[r²SCAN] Hf3Rh2Zn3 (space group P-62m, No. 189): elastic constant C11 = 174 GPa, elastic constant C12 = 104 GPa, elastic constant C13 = 118 GPa, elastic constant C33 = 175 GPa, elastic constant C44 = 68.6 GPa
[r²SCAN] Ti4CoNi (space group F-43m): elastic constant C11 = 228 GPa, elastic constant C12 = 117 GPa
[r²SCAN] SrSc2(SeO3)4 (space group P-1, No. 2): elastic constant C45 = 4.0 GPa, elastic constant C46 = -4.9 GPa, elastic constant C56 = 10.4 GPa
[r²SCAN+U+rVV10] Co(OH)2 (space group C2/m, No. 12): elastic constant C46 = 4.4 GPa
[r²SCAN] NbNi2Rh (space group Pmmn, No. 59): elastic constant C11 = 416 GPa, elastic constant C12 = 169 GPa, elastic constant C13 = 160 GPa, elastic constant C22 = 383 GPa, elastic constant C23 = 178 GPa, elastic constant C33 = 371 GPa
[r²SCAN+rVV10] C22H18CuN2O18Yb2 (space group P-1, No. 2): elastic constant C45 = 1.8 GPa, elastic constant C46 = 7.4 GPa, elastic constant C56 = 7.9 GPa
[r²SCAN] BaNi2Si (space group Pmmn, No. 59): elastic constant C11 = 171 GPa, elastic constant C12 = 40.0 GPa, elastic constant C13 = 36.2 GPa, elastic constant C22 = 126 GPa, elastic constant C23 = 51.2 GPa, elastic constant C33 = 90.5 GPa
[r²SCAN] Y3Ag3SnS8 (space group R-3m, No. 166): elastic constant C11 = 119 GPa, elastic constant C12 = 45.0 GPa, elastic constant C13 = 41.2 GPa, elastic constant C33 = 73.8 GPa, elastic constant C44 = 8.4 GPa, elastic constant C14 = 2.6 GPa
[r²SCAN] TaCoZn (space group Cmcm, No. 63): elastic constant C44 = 69.8 GPa, elastic constant C55 = 137 GPa, elastic constant C66 = 106 GPa
[r²SCAN] orthorhombic PbHfO3 (space group Pbam, No. 55): elastic constant C11 = 201 GPa, elastic constant C12 = 87.4 GPa, elastic constant C13 = 64.2 GPa, elastic constant C22 = 276 GPa, elastic constant C23 = 95.2 GPa, elastic constant C33 = 261 GPa
[r²SCAN+U] double perovskite Ca2MnReO6: elastic constant C46 = 0.5 GPa
[r²SCAN] MgVCoRu (space group F-43m): elastic constant C11 = 299 GPa, elastic constant C12 = 97.9 GPa, elastic constant C44 = 91.9 GPa
[r²SCAN] CeAsS (space group Pnma, No. 62): elastic constant C11 = 129 GPa, elastic constant C12 = 36.6 GPa, elastic constant C13 = 26.3 GPa, elastic constant C22 = 155 GPa, elastic constant C23 = 52.5 GPa, elastic constant C33 = 124 GPa
[r²SCAN] Y6N5 (space group C2/m, No. 12): elastic constant C46 = -4.3 GPa
[r²SCAN] Sr2Ca2Au (space group C2/m) (remark: elastically unstable): elastic constant C44 = 4.1 GPa, elastic constant C55 = 9.0 GPa, elastic constant C66 = -4.5 GPa, elastic constant C15 = 1.6 GPa, elastic constant C25 = 0.5 GPa, elastic constant C35 = -3.6 GPa
[r²SCAN] ordered Ta0.5Nb0.5C (space group R-3m, No. 166): elastic constant C11 = 611 GPa, elastic constant C12 = 166 GPa, elastic constant C13 = 199 GPa, elastic constant C33 = 575 GPa, elastic constant C44 = 256 GPa, elastic constant C14 = 49.2 GPa
[r²SCAN+rVV10] SrMnC (space group P4/nmm, No. 129): elastic constant C11 = 181 GPa, elastic constant C12 = 50.5 GPa, elastic constant C13 = 20.2 GPa, elastic constant C33 = 106 GPa, elastic constant C44 = 11.6 GPa, elastic constant C66 = 88.0 GPa
[r²SCAN] Y2Pd3CuSi4 (space group P-4m2): elastic constant C11 = 214 GPa, elastic constant C12 = 74.8 GPa, elastic constant C13 = 118 GPa, elastic constant C33 = 198 GPa, elastic constant C44 = 54.9 GPa, elastic constant C66 = 42.6 GPa
[r²SCAN+rVV10] Sb3Se4 (space group C2/m, No. 12): elastic constant C46 = 1.0 GPa
[r²SCAN+U] NiSb2F8 (space group C2/c): elastic constant C11 = 49.8 GPa, elastic constant C12 = 18.2 GPa, elastic constant C13 = 7.3 GPa, elastic constant C22 = 25.3 GPa, elastic constant C23 = 5.1 GPa, elastic constant C33 = 22.5 GPa
[r²SCAN] Cu2HfGa (space group Fm-3m, No. 225): elastic constant C11 = 182 GPa, elastic constant C12 = 133 GPa, elastic constant C44 = 67.5 GPa
[r²SCAN] Sr4AgAu (space group P4/mmm) (remark: elastically unstable): elastic constant C11 = 28.1 GPa, elastic constant C12 = 31.4 GPa, elastic constant C13 = 10.4 GPa, elastic constant C33 = 48.0 GPa, elastic constant C44 = 1.4 GPa, elastic constant C66 = 19.3 GPa
[r²SCAN] ordered Ba0.5Ca0.5B6 (space group Fm-3m, No. 225): elastic constant C11 = 423 GPa, elastic constant C12 = 17.9 GPa, elastic constant C44 = 82.9 GPa
[r²SCAN] CoPt5 (space group C2/m, No. 12): elastic constant C44 = 67.2 GPa, elastic constant C55 = 102 GPa, elastic constant C66 = 107 GPa, elastic constant C15 = -13.3 GPa, elastic constant C25 = 8.9 GPa, elastic constant C35 = 5.5 GPa